According to DFT (r2SCAN), TiV2Co9 in P4/mmm has a net moment of 0.5 μB per atom.
According to DFT (r2SCAN), ScMnPd6 in P4/mmm has a net moment of 0.0 μB per atom.
At the DFT (r2SCAN) level, MoPt9Al2 in P4/mmm shows a net moment of 0.0 μB per atom.
According to DFT (r2SCAN), Ni4PtZn3 in Pmma has a net moment of 0.1 μB per atom.